DFT results

Task: estimate the ωB97M-V//ωB97X-D3(BJ) result for gaseous CF2Cl2 (name: dichlorodifluoromethane).
Answer: Cl 3p contribution to the orbital occupied by the extra electron in the strongly stretched anion 46 %, C 2p contribution to the orbital occupied by the extra electron in the strongly stretched anion 22 %, C 2s contribution to the orbital occupied by the extra electron in the strongly stretched anion 18 %, F 2p contribution to the orbital occupied by the extra electron in the strongly stretched anion 8 %, share of the extra electron's orbital in the much stretched anion that lies outside the free atoms' occupied shells 5 % and root-mean-square radius of the extra electron's orbital in the much stretched anion 1.9 Å